Simulation summary

When H4 Mg2 Ru1 (Cmcm, No. 63) is calculated with r2SCAN, the density is 3.66 g/cm³, the energy above competing phases is -35 meV/atom and the cohesive energy is 3.12 eV/atom.
When Li2 P1 Pd1 (P4/nmm, No. 129) is calculated with the learned potential PET-MAD, at its own relaxed structure and not DFT's, the volume in a learned potential, at its own relaxed structure is 12.94 Å³ per atom, the formation energy in a learned potential, at its own relaxed structures is -0.608 eV per atom and the energy above rivals in a learned potential, at its own relaxed structures is 130 meV per atom.
When Cl4 Cu2 Zn1 (Pmn2_1, No. 31) is calculated with HSE06, the computed band gap is 3.20 eV.
When Ag1 Au1 Hg2 O4 (P-1, No. 2) is calculated with HSE06, the computed band gap is 1.78 eV.
When Ni2 P2 U1 (I4/mmm, No. 139) is calculated with PBE, the density is 9.76 g/cm³, the energy above competing phases is 34 meV/atom, the cohesive energy is 5.35 eV/atom and the states at Fermi level is 1.26 per eV per atom.
When Fe1 O3 Zn2 (Cmc2_1, No. 36) (start: HSE06) is calculated with spin-polarised G₀W₀@HSE06 (with PBE+U's spin-orbit coupling added), the band gap by G0W0 from HSE06 with spin-orbit coupling is 1.31 eV, the splitting of the conduction edge between the spins by G0W0 from HSE06 with spin-orbit coupling is 0.00 eV and the margin from the conduction edge up to the lowest empty d level by G0W0 from HSE06 with spin-orbit coupling is 3.25 eV.
We ran r2SCAN on Au1 La1 O2 (R-3m, No. 166) and found that its formation energy is -2.37 eV per atom.
When Fe1 Ga2 Mn5 (P-4m2, No. 115) is calculated with r²SCAN+rVV10, the volume is 12.9 Å³ per atom.
When O11 Sc2 Te4 (C2/c, No. 15) is calculated with r2SCAN, the computed band gap is 3.52 eV.
When Ba4 O7 Ti2 (C2/m, No. 12) is calculated with r2SCAN (remark: the magnetic order is undecided), the net magnetic moment is 0.13 μB per atom.
When Cl2 O5 Sc2 Sr3 (I4/mmm, No. 139) is calculated with DD-r²SCANH with spin-orbit coupling, the computed band gap is 7.19 eV.
When N5 U3 (R-3m, No. 166) is calculated with r2SCAN, the volume is 13.1 Å³ per atom.